Simulation summary

monoclinic La2MoO6 (C2/c); r2SCAN+U; energy of formation -3.15 eV/atom
tetragonal Ni2RhCu (P4/mmm); DFT (r2SCAN); energy of formation 0.04 eV/atom
monoclinic Cu3Cd2Zn2GaAl2Te8Se2 (C2); DFT (r2SCAN); energy of formation -0.50 eV/atom
KY3In2Se6 (C2/m); DFT (r2SCAN); energy of formation -1.69 eV/atom